DFT results

r²SCAN+rVV10 run on OH-terminated α-cristobalite SiO2(101) (4.9 single silanols/nm²), etch step (*O)3Si(OH) + HCl(g) + H2O(g) → (*O)3SiCl + H2O(g) + H2O(g) (HCl replacing OH, with H2O as the proton's relay), lateral cell area of 1.63 nm² (remark: a proton is already shared or passed in the adsorbed state) finished: ZPE correction to the co-adsorption energy of the two molecules in the pre-reaction state = 0.25 eV
r²SCAN+rVV10 run on fluorine-terminated rutile GeO2(110), terminal F 5.6 nm⁻², bridging F 5.6 nm⁻², etch step *GeF + *O + HF(g) + HF(g) → *GeF-F + *O-H + HF(g) (HF splitting its H-F bond over GeF and O, with a second HF as the proton's relay), periodic slab with a lateral area of 1.07 nm² (remark: sensitive to the slab's thickness) finished: change in zero-point energy on co-adsorption of the two molecules before they react = 0.14 eV
r²SCAN+rVV10 run on (100) face of silicon in the 2×1 reconstruction, with each dimer passivated by one NH2 and one H and NH2 confined to one side of the row, etch step (*Si)2(*SiH)Si(NH2) + HF(g) + HF(g) → (*Si)(*SiH)SiF(NH2) + *SiH + HF(g) (HF breaking the Si-Si back bond, with a second HF as the proton's relay), periodic slab with a lateral area of 1.18 nm² finished: change in zero-point energy on co-adsorption of the two molecules before they react = 0.16 eV, zero-point contribution to ΔE_rxn from separated reactants to separated products = 0.03 eV
r²SCAN+rVV10 run on hydroxylated wurtzite ZnO(0001) with 5.6 bridging OH per nm², etch step *Zn + *OH + HF(g) + NH3(g) → *Zn-F + H2O(g) + NH3(g) (HF turning OH into H2O, with NH3 as the proton's relay), periodic slab with a lateral area of 1.08 nm² (remark: the polar slab has an unscreened field) finished: change in zero-point energy on co-adsorption of the two molecules before they react = 0.15 eV, zero-point contribution to ΔE_rxn from separated reactants to separated products = 0.01 eV